Calculated properties

rSCAN predicts that ZrHfYLi (space group P3m1) has a density of states within about 0.4 eV of the Fermi level of 1.058 states/eV per atom.
EAM (force field) gives NiCoFe (space group I4mm) a volume of 11 Å³/atom.
Experimentally, bulk Lu2O3 (cubic, Ia-3) has a band gap of 5.8 eV. HSE06@PBE gives a (0001)-oriented surface of A-type Lu2O3 (5.7 Å film) a computed band gap of 5.3 eV.
r²SCAN gives Si-site In (In(Si)) (site 1 of 5) in SnSi5Ge5C (space group Pm) (1 in 10) a density of states within about 0.4 eV of the Fermi level of 0.116 states/eV per atom.